orthorhombic Ir5Co in Cmmm by LDA → density of states within about 0.2 eV of the Fermi level 1.087 states/eV per atom
Sn3Si in I-42d by LAK (remark: doubtful: the k-mesh, or the interpolation on it, may be too coarse) → density of states within about 0.2 eV of the Fermi level 0.467 states/eV per atom
hexagonal BaRuO3 in P6_3mc, biaxial ε∥ = -1.5%, (10-10) plane by SOGGA → density of states within about 0.2 eV of the Fermi level 0.732 states/eV per atom
orthorhombic Co2Pt2Cu in Imm2 by r2SCAN → density of states within about 0.2 eV of the Fermi level 0.802 states/eV per atom, spin polarisation near the Fermi level -61.59 %, largest spin moment on one atom 2.020 μB
trigonal Hf2VS2Se4 in P-3m1, +1.6% [0001] uniaxial strain by rVV10 → density of states within about 0.2 eV of the Fermi level 0.250 states/eV per atom, spin polarisation near the Fermi level 78.19 %, largest spin moment on one atom 1.245 μB, energy relative to the unstrained cell 0.621 meV/atom, uniaxial stress, positive in tension 0.559 GPa
rhombohedral AgTi4 in R-3m by rev-vdW-DF2 → density of states within about 0.2 eV of the Fermi level 1.390 states/eV per atom
monoclinic Cu6InSn2 in C2/m by AM05 → density of states within about 0.2 eV of the Fermi level 0.298 states/eV per atom
tetragonal YTiGe in P4/nmm by r2SCAN+SOC → density of states within about 0.2 eV of the Fermi level 0.931 states/eV per atom
rhombohedral Ti5VAlC3 in R3m by PBEsol → density of states within about 0.2 eV of the Fermi level 0.620 states/eV per atom, spin polarisation near the Fermi level 6.31 %, largest spin moment on one atom 0.159 μB
orthorhombic Zn2GaMg in Pmma, +1% [001] uniaxial strain by HSE06 → density of states within about 0.2 eV of the Fermi level 0.276 states/eV per atom, energy relative to the unstrained cell 0.531 meV/atom, uniaxial stress, positive in tension 1.053 GPa
MnFe5GeGa in Amm2, +0.5% uniaxial strain along [010] by HSE06 → density of states within about 0.2 eV of the Fermi level 0.316 states/eV per atom, spin polarisation near the Fermi level -16.78 %, largest spin moment on one atom 3.999 μB
Pd6Co in C2/m by HSE06 → density of states within about 0.2 eV of the Fermi level 0.472 states/eV per atom, spin polarisation near the Fermi level -48.90 %, largest spin moment on one atom 2.589 μB